ReCl3 (R-3m); r2SCAN+rVV10; Vzz(Re) -14.3 ×10²¹ V/m²; Re-site field-gradient asymmetry parameter 0.52; size of the Re NMR quadrupolar coupling CQ 672 MHz; highest nuclear quadrupole resonance frequency of rhenium 193 MHz
SrMg2Ag2 (I4/mmm, #139); DFT (r2SCAN); Vzz(Sr) 2.16 ×10²¹ V/m²; Sr-site field-gradient asymmetry parameter 0.00; size of the Sr NMR quadrupolar coupling CQ 15.9 MHz; highest nuclear quadrupole resonance frequency of strontium 2.66 MHz; Vzz(Mg) -0.07 ×10²¹ V/m²; Mg-site field-gradient asymmetry parameter 0.00